First-principles data

Ru grain boundary diffusion along the Σ9 (221)[1-10] symmetric tilt boundary in fcc Rh
functional: PBEsol
remark: the same calculation in r2SCAN missed its lab check; not relaxed in its magnetic state
activation energy in the easiest direction minus the bulk's: -1.81 eV
activation energy in the easiest direction minus the bulk's, plus the segregation energy: -1.86 eV

polar orthorhombic (Pca21) ZrO2 with Sc on 9.38% of the cation sites and V on 9.38% of the cation sites, stress-free, one quasi-random Zr26Sc3V3O64 cell, uniform polarization reversal with oxygen crossing the cation planes, through Pbcm
functional: LDA
remark: not checked against measurements
switching barrier: 91.2 meV per formula unit
energy of the reversed state relative to the start, with the dopants left in place: 3.3 meV per formula unit
spontaneous polarization (half the charge switched along c): 76.2 μC/cm²

hexagonal ruthenium metal (No. 194), pair of substitutional copper (replacing ruthenium) and interstitial hydrogen atoms, 96-site supercell
functional: RPBE on rescaled r²SCAN geometries
remark: not checked against measurements; only an order of magnitude, with no vibrational entropy
log10 of the equilibrium pairing constant (the pairs' concentration over the product of the lone atoms', all per host atom, in dilute solution at 100 °C): 1.7
log10 of the equilibrium pairing constant (the pairs' concentration over the product of the lone atoms', all per host atom, in dilute solution at 400 °C): 1.4

anatase TiO2 with 1 Sc for Ti and 1 Sb for Ti in 16 formula units, lowest arrangement found, stress-free, space group Pm
functional: PBEsol
remark: not checked against measurements
lowest zone-center optical phonon (48-atom cell, no LO-TO splitting): 53 cm-1
highest zone-center optical phonon (48-atom cell, no LO-TO splitting): 825 cm-1

otherwise clean Ge(001)-(2×1) surface, reaction Ga(CH3)2* → GaCH3* + CH3* (decomposition of an adsorbed fragment; the group's CH3 moves to a surface Ge atom that is three or more bonds from its site, and its Ga atom bonds to a surface Ge atom that is bonded to its site) at neighbouring atoms of two dimers in one row (Ge-Ga(CH3)2 and Ge-CH3), 2.56 nm² cell
functional: transition-state theory on RPBE//r²SCAN+rVV10
remark: r2SCAN+rVV10 missed its lab check on barriers; a lower path may exist; the surface rearranged as it relaxed
log10 of the rate constant of crossing the barrier in s⁻¹ (300 °C): 5.3
log10 of the rate constant of crossing the barrier in s⁻¹ (400 °C): 6.3
log10 of the rate constant of crossing the barrier in s⁻¹ (500 °C): 6.9

ferroelectric o-phase (Pca21) ZrO2 (001) layer between two grounded Mo (110) contacts, 8 cation planes thick, bcc Mo strained to fit the film, abrupt single-domain model, polarization counted from cubic fluorite, with 1/2 O removed and 1/2 N added for each outermost cation at its top interface
functional: PBEsol on r²SCAN+rVV10 geometries
remark: not checked against measurements
difference between the polarities in the two interfaces' mean electron barrier (polarized up minus down): -0.29 eV
energy difference between the polarities (polarized up minus down): -0.12 J/m²

Mo(211) + 16.5 Br/nm² (adsorbed on the bare surface), removal of one surface atom as MoBr5(g), 0.97 nm² cell
functional: r²SCAN+rVV10
remark: not checked against measurements; a rebuilt layer, which a real surface needn't reach; an upper bound
removal energy (at the easiest site found, with any ligands taken from the surface): 2.07 eV

4H-silicon carbide, gallium–chlorine defect pair (GaSi–ClC), 4H polytype, charge +1, spin 1/2, on the hexagonal site of C and the hexagonal site of Si, about Cs symmetry, nucleus: C with 4 Si at 1.88 to 1.90 Å, 4.39 Å from the atom with the most spin
functional: PBEsol on HSE06 geometries
isotropic ¹³C hyperfine coupling a: 16.8 MHz
axial ¹³C hyperfine coupling b (A∥ = a + 2b): 1.64 MHz
net spin on the atom (in its Voronoi cell): 0.016 electrons

tetragonal rutile stannic oxide, tantalum–aluminum defect pair (TaSn–AlSn), charge +1, spin 1/2, about Cs symmetry, nucleus: O with 1 Al at 1.93 Å and 2 Sn at 2.10 Å, 2.7 Å from the atom with the most spin, mean of 2 alike
functional: DD-PBE0 on HSE06 geometries
isotropic ¹⁷O hyperfine coupling a: -6.98 MHz
axial ¹⁷O hyperfine coupling b (A∥ = a + 2b): -7.92 MHz
quadrupole coupling eQVzz/h of ¹⁷O: 5.96 MHz
net spin on the atom (in its Voronoi cell): 0.044 electrons

Si(OSiH3)(OH)F-OSiH3 + HF2⁻ + NH4⁺ reaction (aqueous, Si-O cleavage, SiO2 cluster model), 3 further explicit waters, etchant at 1 mol/L, its parts already together, associative path
functional: r²SCAN-D4/SMD//B3LYP-D4
remark: this method missed its lab check
Gibbs energy barrier at 25 °C (largest rise from the reactants or any minimum reached first): 35.6 kJ/mol
log10 of the Eyring rate per bond in s⁻¹ (25 °C, 1 mol/L of preassociated etchant): 6.6

reaction Co(acac)* + H* → Co* + Hacac* on Co/Si-terminated CoSi2(110), Hacac: acetylacetone (enol), acac: acetylacetonate
functional: harmonic transition-state theory on optB88-vdW//rev-vdW-DF2
remark: the same calculation in rev-vdW-DF2 missed its lab check on barriers; the saddle is only one stage's, and another may be higher; DFT didn't follow the whole path
log10 of the forward rate constant in s⁻¹ (200 °C, per site at unit coverages): -2.5
log10 of the forward rate constant in s⁻¹ (300 °C, per site at unit coverages): 0.3
log10 of the forward rate constant in s⁻¹ (400 °C, per site at unit coverages): 2.2
log10 of the backward rate constant in s⁻¹ (300 °C, per site at unit coverages): -0.8

chlorine-modified reconstructed m-HfO2(001), with O replaced by 2 Cl (2.8 per 100 Å²), recoil ejection of HfCl from the surface, kick along the outward normal to the group HfCl as a whole, which has 3 Hf-O and 1 Hf-Cl bonds to the surface and whose Hf lies 2.27 Å below the highest atom, 1.06 nm² cell at 0 K, one trajectory after a recoil of 12.06 eV, the departing fragment being the kicked atoms with any ligands that hung on them, less any that have broken away
functional: r²SCAN molecular dynamics
remark: may be off, as the trajectory didn't conserve energy well
magnetic moment within the departing fragment's atomic spheres (at 16.26 fs): 0.00 μB
magnetic moment within the departing fragment's atomic spheres (at 33.76 fs): 0.00 μB
magnetic moment within the departing fragment's atomic spheres (at 57.76 fs): 0.00 μB
magnetic moment within the departing fragment's atomic spheres (at 88.69 fs): 0.00 μB
magnetic moment within the departing fragment's atomic spheres (at 136.01 fs): 0.00 μB
magnetic moment within the departing fragment's atomic spheres (at 178.01 fs): 0.00 μB

gaseous Fe(CO)3(thf)⁺, cation of: tricarbonyl(tetrahydrofuran)iron
functional: ωB97M-V//ωB97X-D3(BJ)
remark: a ground state's spin is unsure
ground-state spin multiplicity: 4

amorphous oxide with a metal composition of In:Ga:Zn = 2:3:1, Ga atom (bonded to 5 O; 3.80 Å from the defect) at an O vacancy holding one H (charge +1; as H on metal; the missing O was bonded to 1 In, 1 Ga and 1 Zn; nearest metals In at 1.7 Å, Zn at 2.1 Å, Ga at 2.4 Å, In at 3.2 Å and In at 3.4 Å)
functional: r2SCAN
remark: such values missed their lab check; a learned potential made the glass; includes a lasting rearrangement of the glass; the sign means little, as η is near 1
quadrupole coupling C_Q of ⁷¹Ga: 10.3 MHz
field-gradient asymmetry η: 0.93

gas-phase dissociative electron attachment e⁻ + Sc(NHMe)3 → Sc(NHMe)2 + NHMe⁻
functional: PBE0-D3(BJ)//ωB97X-D3(BJ)
remark: not checked against measurements
thermochemical threshold energy at 0 K: 3.57 eV

trigonal ditantalum nitride (No. 164), freestanding 0.49 nm thick membrane with (0001) surface orientation, made, 3 atomic layers, both faces Ta-terminated and cut 1.26 Å above the next N layer, 300 K, current along [11-20]
functional: r2SCAN
remark: not checked against measurements
ballistic conductance per width: 5.84 G₀/nm
ballistic conductance per cross-sectional area: 0.924 ×10¹⁵ S/m²
ratio to the bulk's ballistic conductance per area: 1.31
ratio to the bulk's conductivity (at the same constant relaxation time): 1.26

polar orthorhombic (Pca21) ZrO2 with Be on 3.12% of the cation sites and compensating vacancies on 1.56% of the O sites, clamped to the polar phase's (001) plane at 0% biaxial strain, in its own lowest orientation, one quasi-random Zr31BeO63 cell
functional: HSE06 on r²SCAN+rVV10 geometries
remark: not checked against measurements
highest filled level relative to the polar Pca21 film's (aligned at the anions): 0.00 eV
lowest empty level relative to the polar Pca21 film's (aligned at the anions): -0.02 eV

monoclinic zirconium dioxide, nitrogen–germanium defect pair (NO–GeZr), charge 0, spin 1/2, on the O site with 3 Zr at a mean 2.09 Å, about C1 symmetry, nucleus: O with 3 Zr at 2.03 to 2.17 Å, 3.01 Å from the atom with the most spin
functional: r²SCAN on HSE06 geometries
remark: this charge is never the stable one
quadrupole coupling eQVzz/h of ¹⁷O: -0.66 MHz
net spin on the atom (in its Voronoi cell): 0.021 electrons

tetragonal SrTiO3 (I4/mcm), Os on Ti's site, charge +3, spin 1/2, about C1 symmetry
functional: PBEsol on HSE06 geometries
remark: some of the distortion may be the host's own
net spin on all the O atoms: 0.43 electrons
net spin on all the Os atoms: 0.50 electrons
net spin on all the Sr atoms: 0.02 electrons
net spin on all the Ti atoms: 0.05 electrons

ZrN (Fm-3m), interstitial B, B takes a site of N and pushes that atom out, under 1 bar each of B2H6 and H2, if no compound forms
functional: PBEsol on rescaled r²SCAN geometries
remark: not checked against measurements
log10 of the solubility in B atoms per host atom (100 °C): -44.8
log10 of the solubility in B atoms per host atom (400 °C): -22.4
log10 of the solubility in B atoms per host atom (800 °C): -11.8

the gas-phase dissociative electron attachment e⁻ + Co(acac)(C4H6) → Co(C4H6)⁻ + acac, acac: acetylacetonato, ligand: butadiene
functional: B2GP-PLYP-D3(BJ)//ωB97X-D3(BJ)
remark: not checked against measurements; a ground state's spin is unsure
thermochemical threshold energy at 0 K: 4.00 eV

hydroxylated h-La2O3(0001) with 10.0 OH/nm², reaction O-H* + O-La(C5H5)2* → (O)2La(C5H5)* + CpH (later ligand exchange; following O-H* + LaCp3 → O-La(C5H5)2* + CpH; the grafted La is bonded to one O and two OH of the surface), 1.20 nm² cell
functional: rev-vdW-DF2//r²SCAN+rVV10
remark: r2SCAN+rVV10 missed its lab check on barriers
activation barrier: 0.93 eV
reverse barrier (from the adsorbed products): 0.04 eV
overall barrier (largest rise from any state to a later one, desorption included): 1.49 eV

bulk BP (F-43m) in which Ge substitutes for 6.25% of the P (N_Ge = 2.7×10²¹ cm⁻³), periodic array of neutral dopants, at the undoped r2SCAN lattice, no spin-orbit coupling
functional: HSE06 on r²SCAN geometries
remark: not checked against measurements
shift of the valence band edge on doping (aligned at the host's cores): 0.419 eV
spectral weight kept by the valence band edge: 89 %
share of the valence band edge on Ge: 8.5 %
shift of the conduction band edge on doping (aligned at the host's cores): 0.153 eV
spectral weight kept by the conduction band edge: 98 %
share of the conduction band edge on Ge: 2.7 %

Hf–N hydrolysis step in wet etching of surface-oxidized hafnium nitride by aqueous acid (H3O⁺ on the Hf(OH)3-NHHf(OH)3 cluster), 3 further explicit waters, etchant at 1 mol/L, hydrolysis
functional: LC-ωPBE-D3(BJ)/SMD//B3LYP-D4
remark: this method missed its lab check; the vibrations don't confirm a saddle; the metal has fewer neighbors than in many solids, so may react far more easily than its film; the metal may hold too few waters; ωB97M-V's barriers on metals are below measured ones; forms with a further bridge, which can be much lower, were left out
Gibbs energy barrier at 25 °C (largest rise from the reactants or any minimum reached first): 57.2 kJ/mol
log10 of the Eyring rate per bond in s⁻¹ (25 °C, 1 mol/L of etchant): 2.8